{"compound": "amorphous InGaZnO4", "system": "Zn atom (bonded to 6 O at 1.95 to 2.27 Å), defect-free, quenched sample 7", "method": "r²SCAN with semicore states", "remark": "such values missed their lab check; a learned potential made the glass", "C_Q(⁶⁷Zn) [MHz]": -18.7}